First-principles data

crystal & system & method & remark & theoretical mean Ge s-like gap-state energy above the VB edge [eV] & theoretical lower edge of the Ge s gap level relative to the VBM [eV] & theoretical E_top − E_VBM of the Ge s in-gap band [eV] & Ge s gap-state filling [%] & share on Ge of the Ge s level in the gap [%] \\
\hline
Ge_Mg-doped MgZnO2 (Pmc2_1, 3.12% of Mg sites, 6.6×10^20 cm^-3) & ordered alloy, periodic array of neutral dopants, at the undoped r2SCAN lattice, no spin-orbit coupling & LAK on r²SCAN geometries & not checked against measurements & 1.53 & 1.46 & 1.55 & 100 & 29 \\